Ta6AlSn [Pm-3]; PBEsol; DOS within ~0.2 eV of E_F 1.313 states/eV per atom
LaAg2Ga2 [I4/mmm]; HSE06; DOS within ~0.2 eV of E_F 0.412 states/eV per atom
NbRu2Cu [P4/mmm]; HSE06; DOS within ~0.2 eV of E_F 0.620 states/eV per atom; avg. Fermi velocity v_F 4.754 10⁵ m/s; shear modulus (VRH average) 110.5 GPa; E_VRH 290.1 GPa; c11 381.1 GPa; c12 146.9 GPa
Zr2FeHg [P4/mmm]; PBEsol; DOS within ~0.2 eV of E_F 0.871 states/eV per atom; avg. Fermi velocity v_F 3.383 10⁵ m/s; electron spin polarization in an energy window around E_F 12.38 %; shear modulus (VRH average) 22.74 GPa; E_VRH 64.28 GPa; c11 167.6 GPa
IrRhZnGa [F-43m], +3% biaxial strain in the (110) plane, other dimensions held; HSE06; DOS within ~0.2 eV of E_F 0.209 states/eV per atom; avg. Fermi velocity v_F 10.95 10⁵ m/s; strain energy 35.79 meV/atom; average in-plane stress (σ_xx + σ_yy)/2 (tensile > 0) 13.04 GPa
WC-type HfS [P-6m2]; LDA; DOS within ~0.2 eV of E_F 0.070 states/eV per atom
Ni3Si [Pm-3m], +2.25% shear strain between [110] and [001]; HSE12s; DOS within ~0.2 eV of E_F 0.368 states/eV per atom; avg. Fermi velocity v_F 2.028 10⁵ m/s; strain energy 2.162 meV/atom; shear stress component 2.967 GPa
TiNiAl2 [P4/mmm]; LDA; DOS within ~0.2 eV of E_F 0.580 states/eV per atom; avg. Fermi velocity v_F 4.009 10⁵ m/s